First-principles data

[GGA-PBEsol] cubic pyrochlore Pb2Ta2O7: mean atomic volume = 13.9 A^3/atom